Simulation summary

hydroxylated (101) face of α-cristobalite SiO2 with 4.9 OH nm⁻² present as single silanols, band of the symmetric C-H stretch of CH3 bonded to Al (3 modes per cell) at the reacting site after the step O-SiMe3* + [AlMe2(OiPr)]2 → O-Al2Me3(OiPr)2* + SiMe4 (earlier: SiMe3(NMe2) binds at O-H and loses NMe2 as HNMe2), A_cell = 1.6 nm² by PBEsol (remark: not checked against measurements; the product may have lower forms; rough, from few k-points) -> infrared intensity (per cell, summed over both in-plane directions) 34 km/mol